First-principles data

* corundum (Al2O3), N(O)-N(O) associate, charge -1, spin 1/2, about C1 symmetry, nucleus: Al with 5 O at 1.87 to 2.01 Å and 1 N at 1.98 Å, 1.98 Å from the atom with the most spin: DD-PBE0 on HSE06 geometries (remark: the sign means little, as η is near 1) ²⁷Al C_Q -3.49 MHz